Calculated properties

Task: estimate the PBE result for HfZrMo₄N₆ [#156] ((0001) in-plane biaxial strain of -0.8%).
Answer: ε⊥ (normal to the (0001) plane) 0.433 %

Q: What does PBEsol give for Na₂ZnGeO₄ [#25]?
A: The formation energy is -1.56 eV atom⁻¹.

Q: What does PBE give for CsInSe₃ [#14]?
A: The mh* (harmonic average over directions) is 1.263 m_0.

Q: What does PBE+D3(BJ) give for Al₄Te₂SeS [#156] ((0001) in-plane biaxial strain of -3%)?
A: The ε⊥ (normal to the (0001) plane) is 1.575 %.

Task: estimate the PBE0@PBE result for a freestanding sheet of Hf₂Se₃S (uniaxial Δa/a0 = +1.6% at fixed transverse dimensions, with a the shortest lattice vector).
Answer: computed direct band gap 2.185 eV

Q: What does PBE give for InGaAlAs₃ [#156] (+1.5% axial strain along [11-20] at fixed cross-section)?
A: The computed energy band gap is 0.00 eV.

Task: estimate the rSCAN result for TiWIr₃Ni₃ [#25] (remark: doubtful: it includes the strain energy of another functional's geometry).
Answer: formation energy -0.39 eV atom⁻¹

Q: What does PBEsol give for a sheet of KBiCl4 (on the lattice of AgBiCl4)?
A: The ionization potential (IP) is 7.53 eV.

Task: estimate the r2SCAN result for Nb2W2Mo [Cm] (+3% biaxial strain in the (001) plane, other dimensions held).
Answer: average nearest-neighbour interatomic distance 2.784 Å, shortest W–X distance (X in the first shell) 2.784 Å and distance from tungsten to the furthest atom in its first coordination sphere 2.873 Å

Task: estimate the SevenNet-l3i5 (machine-learned potential) result for NiCoCu₄Al₆ [#10] (remark: without LO-TO splitting).
Answer: highest phonon wavenumber at q = 0 (without LO–TO splitting) 460 cm⁻¹

Task: estimate the HSE06@PBE result for GeSiO4 [P2] (on the lattice of SnSiO4).
Answer: computed direct band gap 5.617 eV

Q: What does PBE+D3(BJ) give for W₂S₃Te [#156]?
A: The unit cell dimension a is 3.234 Å, the c is 12.53 Å, the density is 8.658 g/cm^3, the average nearest-neighbour interatomic distance is 2.466 Å, the shortest W–X distance (X in the first shell) is 2.407 Å and the distance from tungsten to the furthest atom in its first coordination sphere is 2.709 Å.

Task: estimate the PBEsol result for Tl₂Ge₂Br₃I₃ [#8].
Answer: mh* (harmonic average over directions) 0.072 m_0

Q: What does PBE give for GeZrO₃ [#38]?
A: The density is 4.838 g/cm^3, the average nearest-neighbour interatomic distance is 1.956 Å, the unit cell dimension a is 4.041 Å, the unit-cell edge length b is 5.838 Å, the c is 6.165 Å and the average distance from the Ge site to its 5 nearest neighbors is 2.368 Å.

Q: What does r²SCAN+D3(BJ) give for Al2SeS [P3m1] (+3% biaxial strain in the (0001) plane)?
A: The electron band mass is 0.49 m_0.

Task: estimate the AM05 result for zinc-blende hafnium carbide (+2.4% axial strain along [111] at fixed cross-section).
Answer: computed energy band gap 0.22 eV